Calculated properties

crystal & case & theory & result \\
\hline
3C-SiC & substitutional nickel on the silicon site, 3C polytype, charge -1, spin 3/2, about Td symmetry, nucleus: C with 4 Si at 1.88 to 1.90 Å, 4.76 Å from the atom with the most spin, mean of 12 alike & HSE06 & isotropic ¹³C hyperfine coupling a 3.46 MHz; axial ¹³C hyperfine coupling b (A∥ = a + 2b) 0.70 MHz; net spin on the atom (in its Voronoi cell) 0.017 electrons; net s spin on the atom (in its PAW sphere) 0.002 electrons; net p spin on the atom (in its PAW sphere) 0.009 electrons \\
diamond (C) & substitutional silicon impurity next to a lattice vacancy, charge 0, spin 1, about D3d symmetry, nucleus: C with 3 C at 1.52 to 1.54 Å and 1 Si at 1.99 Å, with the most spin, mean of 6 alike & DD-PBE0 on HSE06 geometries & isotropic ¹³C hyperfine coupling a 36.0 MHz; axial ¹³C hyperfine coupling b (A∥ = a + 2b) 11.7 MHz; net spin on the atom (in its Voronoi cell) 0.203 electrons \\